Computed values

Calculations on the (0001) surface of Ni3Pt7 (space group R-3m) (slab: large) with RPBE yield an energy of adsorption of H2O (GGA-RPBE) of -0.03 eV, an energy of adsorption of NH3 (GGA-RPBE) of -0.52 eV and a difference in adsorption energies ΔΔE_ads(H2O − NH3) at the RPBE level of 0.49 eV.
Calculations on the (100) surface of Zn2PtRu3O12 (space group Cmmm) (slab: large) with RPBE yield an energy of adsorption of H2O (GGA-RPBE) of -0.50 eV, an energy of adsorption of NH3 (GGA-RPBE) of -1.29 eV and a difference in adsorption energies ΔΔE_ads(H2O − NH3) at the RPBE level of 0.79 eV.
With RPBE, we obtain for the orthorhombic Pt7Ni3B (001) surface (space group Cmcm) (slab: large) an energy of adsorption of H2O (GGA-RPBE) of -0.08 eV.
With RPBE, we obtain for the rhombohedral TaTiZrLiC2S2 (0001) surface (space group R3m) an energy of adsorption of H2O (GGA-RPBE) of -0.56 eV.